Calculated properties

At the r²SCAN level, LaNiGe2Si (space group I4mm, #107) shows a density of 6.79 g/cm³, a cohesive energy of 4.84 eV/atom and a states at Fermi level of 0.221 per eV per atom.
According to r2SCAN+rVV10, GeSi2As3 (space group Cm, #8) has a density of 4.20 g/cm³, an energy above competing phases of 18 meV/atom and a cohesive energy of 3.89 eV/atom.
At the r²SCAN level, HgBe4I10 (space group P1, #1) shows a density of 3.19 g/cm³, an energy above competing phases of 19 meV/atom and a cohesive energy of 2.47 eV/atom.
According to r²SCAN, ZrNb2C3 (space group I4/mmm, #139) has a density of 7.34 g/cm³, a cohesive energy of 7.64 eV/atom and a states at Fermi level of 0.321 per eV per atom.
According to r2SCAN+U, Ni5GeO8 (space group C2/m, #12) has a density of 5.85 g/cm³.
At the r²SCAN level, LiNd2O3 (space group Pmmn) shows a density of 6.52 g/cm³, an energy above competing phases of 135 meV/atom and a states at Fermi level of 0.25 per eV per atom.
At the r²SCAN level, Li3CuS8 (space group P21/c) shows a density of 2.66 g/cm³, an energy above competing phases of 122 meV/atom, a cohesive energy of 3.17 eV/atom and a states at Fermi level of 0.64 per eV per atom.
At the r2SCAN+rVV10 level, indium monotelluride (space group Pm-3m, #221) shows a density of 7.17 g/cm³, an energy above competing phases of 322 meV/atom, a cohesive energy of 2.69 eV/atom and a states at Fermi level of 0.58 per eV per atom. As measured, InTe (I4/mcm) has a density of 6.29 g/cm³ (298 K).